Compound  Case  Functional  Hirshfeld N$_{α}$ − N$_{β}$ for each CH$_{3}$ group  Hirshfeld spin density on the CH group  Unpaired spin population on oxygen from Hirshfeld analysis  Hirshfeld spin density on the CH$_{2}$ group  Unpaired spin population on nitrogen from Hirshfeld analysis
gaseous dmap  name: 1-dimethylamino-2-propoxyl radical  ωB97X-D3(BJ)  0.03  0.07  0.69  0.12  0.06